* tetragonal Be1 C1 N2 in I-42d, no. 122, H in an interstitial position (H_i): HSE06 E(+1/-1) - E_VBM 2.94 eV, E_CBM - E(+1/-1) 2.87 eV
* orthorhombic Ca1 S4 Sc2 in Pnma, no. 62, Cl incorporated on the S sublattice (ClS), site 4c at 0.47 0.25 0.28: HSE06 E(+1/0) - E_VBM 2.24 eV, E_CBM - E(+1/0) 0.03 eV
* A-lanthanum oxide, vacancy–Si defect pair (VLa–SiLa): HSE06 (remark: the host may rearrange around Si_La–v_La(+1); Si_La–v_La can rearrange into a lower defect) E(+1/-2) - E_VBM 1.36 eV, E_CBM - E(+1/-2) 3.94 eV
* Y3BiO3 in C2/m, Bi on O's site, site 4i at 0.06 0 0.19: HSE06 (remark: further charges may be stable) E(0/-1) - E_VBM 0.00 eV, E_CBM - E(0/-1) 0.71 eV
* CaSe2O5 in Pbca, Li on Ca's site: r2SCAN with HSE06 band edges E(0/-1) - E_VBM 1.23 eV, E_CBM - E(0/-1) 3.67 eV
* tetragonal As4 Ga2 Si1 Zn1 in I-42m, no. 121, Al incorporated on the Zn sublattice (AlZn): HSE06 E(+1/0) - E_VBM 1.68 eV, E_CBM - E(+1/0) 0.00 eV
* monoclinic Ba2 Bi1 La1 O6 in C2/m, no. 12, N incorporated on the O sublattice (NO), site 8j at 0.04 0.26 0.31: HSE06 E(+3/+2) - E_VBM 0.34 eV, E_CBM - E(+3/+2) 3.16 eV, E(0/-1) - E_VBM 2.02 eV, E_CBM - E(0/-1) 1.48 eV
* Ag2SiO3 in P212121, interstitial Ag: r2SCAN with HSE06 band edges E(+1/0) - E_VBM 1.93 eV, E_CBM - E(+1/0) 0.09 eV
* monoclinic Cu3 S8 Ta2 Tl3 in C2, no. 5, H in an interstitial position (H_i): r2SCAN+rVV10 with HSE06 band edges E(+1/-1) - E_VBM 1.52 eV, E_CBM - E(+1/-1) 1.10 eV
* InGaAlSb3 in Imm2, Sn on In's site: HSE06 E(+1/0) - E_VBM 0.95 eV, E_CBM - E(+1/0) 0.00 eV
* triclinic B2 Mo1 O9 Pr2 in P-1, no. 2, F incorporated on the O sublattice (FO), site 2i at 0.36 0.06 0.38: HSE06 (remark: 4f levels left out) E(+1/0) - E_VBM 3.21 eV, E_CBM - E(+1/0) 1.52 eV
* wurtzite indium nitride, Zr incorporated on the In sublattice (ZrIn): r2SCAN with HSE06 band edges (remark: further charges may be stable; Its formation energy is below zero at every Fermi level, so either the crystal takes up this defect in bulk, or a competing phase that would limit it isn't listed) E(+1/0) - E_VBM 0.67 eV, E_CBM - E(+1/0) 0.00 eV
* orthorhombic Al1 N1 O1 Zn1 in Pmc2_1, no. 26, Ni incorporated on the Zn sublattice (NiZn): HSE06 E(+1/0) - E_VBM 0.45 eV, E_CBM - E(+1/0) 2.99 eV, E(0/-1) - E_VBM 3.09 eV, E_CBM - E(0/-1) 0.35 eV
* tetragonal Ag1 In3 P2 Se2 in P-4m2, no. 115, N incorporated on the Se sublattice (NSe): r2SCAN+rVV10 with HSE06 band edges E(0/-1) - E_VBM 0.65 eV, E_CBM - E(0/-1) 0.29 eV
* stannite-type Cu2ZnSiTe4, P incorporated on the Si sublattice (PSi): HSE06 E(+1/0) - E_VBM 0.46 eV, E_CBM - E(+1/0) 0.68 eV, E(0/-1) - E_VBM 0.86 eV, E_CBM - E(0/-1) 0.28 eV
* takedaite (calcium orthoborate), missing Ca atom (VCa): HSE06 E(0/-2) - E_VBM 1.16 eV, E_CBM - E(0/-2) 5.60 eV
* thortveitite (scandium disilicate), Al incorporated on the Si sublattice (AlSi): HSE06 E(+1/0) - E_VBM 0.53 eV, E_CBM - E(+1/0) 5.86 eV, E(0/-1) - E_VBM 1.07 eV, E_CBM - E(0/-1) 5.32 eV
* tetragonal N2 Sr2 Zn1 in I4/mmm, no. 139, Zn-on-N antisite defect (ZnN): DD-RSH-CAM E(+1/0) - E_VBM 1.54 eV, E_CBM - E(+1/0) 0.45 eV, E(0/-1) - E_VBM 1.75 eV, E_CBM - E(0/-1) 0.23 eV
* barytocalcite barium calcium carbonate, H in an interstitial position (H_i): r2SCAN with HSE06 band edges E(+1/-1) - E_VBM 3.29 eV, E_CBM - E(+1/-1) 3.43 eV
* monoclinic hafnium oxide in P2_1/c, no. 14, H–vacancy defect pair (H_i–V_Hf): r2SCAN (remark: the host may rearrange around v_Hf–H_i(-5); v_Hf–H_i(-5) may not be converged) E(-3/-5) - E_VBM 4.49 eV
* bixbyite indium oxide in Ia-3, no. 206, vacancy–W defect pair (VIn–WIn): r2SCAN (remark: the host may rearrange around W_In–v_In(+3)) E(+3/0) - E_VBM 0.43 eV
* monoclinic Ag2 Ga2 S3 Se1 in C2, no. 5, Si incorporated on the Ga sublattice (SiGa): r2SCAN with HSE06 band edges E(+1/0) - E_VBM 2.00 eV, E_CBM - E(+1/0) 0.03 eV
* triclinic Ga7 In1 O12 in P-1, no. 2, H in an interstitial position (H_i): r2SCAN with HSE06 band edges E(+1/0) - E_VBM 3.90 eV, E_CBM - E(+1/0) 0.03 eV
* Ga2GeTe in I-42d, interstitial H: DD-RSH-CAM E(+1/-1) - E_VBM 0.62 eV, E_CBM - E(+1/-1) 0.64 eV
* orthorhombic La2 O6 W1 in Pmn2_1, no. 31, W interstitial (W_i): HSE06 E(+6/+5) - E_VBM 1.97 eV, E_CBM - E(+6/+5) 2.37 eV, E(+3/+2) - E_VBM 3.06 eV, E_CBM - E(+3/+2) 1.28 eV, E(+2/+1) - E_VBM 3.67 eV, E_CBM - E(+2/+1) 0.67 eV
* cubic As1 Ga4 Sb3 in P-43m, no. 215, H in an interstitial position (H_i): r2SCAN+rVV10 with HSE06 band edges (remark: further charges may be stable) E(+1/-1) - E_VBM 0.45 eV, E_CBM - E(+1/-1) 0.01 eV
* CaMg2As2 in P-3m1, interstitial Mg: r2SCAN with HSE06 band edges (remark: further charges may be stable) E(+2/+1) - E_VBM 1.80 eV, E_CBM - E(+2/+1) 0.11 eV, E(+1/0) - E_VBM 1.88 eV, E_CBM - E(+1/0) 0.03 eV
* 2H-YCuO2, Mg incorporated on the Y sublattice (MgY): r2SCAN with HSE06 band edges (remark: further charges may be stable) E(0/-1) - E_VBM 0.72 eV, E_CBM - E(0/-1) 3.23 eV
* AgAl3As2Te2 in P-4m2, O on As's site: HSE06 E(+1/-1) - E_VBM 0.50 eV, E_CBM - E(+1/-1) 1.04 eV
* tetragonal Ag1 Cd1 Cu1 Se4 Si1 in I-4, no. 82, Pm incorporated on the Cd sublattice (PmCd): r2SCAN with HSE06 band edges (remark: 4f levels left out) E(+1/0) - E_VBM 1.36 eV, E_CBM - E(+1/0) 0.01 eV
* monoclinic B1 F2 K1 O1 in P2_1/c, no. 14, missing O atom (VO), site 4e at 0.14 0.24 0.63: r2SCAN with HSE06 band edges (remark: further charges may be stable) E(+2/0) - E_VBM 3.25 eV, E_CBM - E(+2/0) 4.86 eV
* tetragonal magnesium germanium phosphide in I-42d, no. 122, missing P atom (VP): DD-RSH-CAM (remark: further charges may be stable) E(+3/+1) - E_VBM 0.27 eV, E_CBM - E(+3/+1) 1.95 eV, E(+1/0) - E_VBM 0.89 eV, E_CBM - E(+1/0) 1.34 eV, E(0/-1) - E_VBM 1.25 eV, E_CBM - E(0/-1) 0.98 eV